{"compound": "orthorhombic WMo", "space_group": "Cmmm, orthorhombic", "system": "(0 1 0) slab, 6.7 Å slab", "method": "EAM (force field)", "surface formation energy [J m-2]": 2.38}
{"compound": "rhombohedral CdHgSTe", "space_group": "R3m, rhombohedral", "system": "(11-20) slab, 8.7 Å slab", "method": "DFT (PBEsol)", "valence band maximum below the vacuum level [eV]": 5.38}